Simulation summary

| Formula | Symmetry | Theory | Result |
|---|---|---|---|
| TiVMo$_{4}$ | P4/mmm, #123 | r2SCAN | V quadrupolar coupling constant C$_{Q}$ (absolute value) 0.909 MHz; position of the highest-frequency peak in the vanadium NQR spectrum 0.195 MHz |
| Er$_{3}$Ir$_{4}$Ge$_{13}$ | Pm$\bar{3}$n, #223 | r2SCAN | occupation n_5d per Er atom 2.2; Er 5d-band center vs. E$_{F}$ (occupied states) -3.78 eV; occupation n_5d per Ir atom 8.0; Ir 5d-band center vs. E$_{F}$ (occupied states) -3.78 eV; occupation n_4s per Ge atom 1.5; Ge 4s-band center vs. E$_{F}$ (occupied states) -8.74 eV |